Calculated properties

1. AlN, complex of a S-on-N substitution and a Li-on-Al substitution (S_N–Li_Al), charge +1, spin 1, about Cs symmetry, nucleus: N with 4 Al at 1.88 to 1.90 Å, 2.91 Å from the atom with the most spin, mean of 2 alike: r2SCAN on HSE06 geometries (remark: in a test radical the isotropic part was over 25% off the all-electron value) isotropic ¹⁴N hyperfine coupling a 1.96 MHz, axial ¹⁴N hyperfine coupling b (A∥ = a + 2b) 1.41 MHz